DFT results

compound  case  theory  remark  smallest bond length d(O–Ta) [Å]  O-Ta bond length (max) [Å]
amorphous Ta<sub>2</sub>O<sub>5</sub> surface with OH at an areal density of 4.7 nm⁻²  surface O atom (bonded to 2 Ta; 1.9 Å below the adsorbate-free surface's top heavy atom) beside the adsorbed product of the step O-H* + O-Ta(NMe2)4* → (O)2Ta(NMe2)3* + HNMe2 (earlier: Ta(NMe2)5 binds at O-H and loses NMe2 as HNMe2), coverage 0.79 per nm²  r2SCAN+rVV10  one small patch, and a learned potential made the glass; the surface is metastable, as it has a lower form; the product may have lower forms  1.93  1.94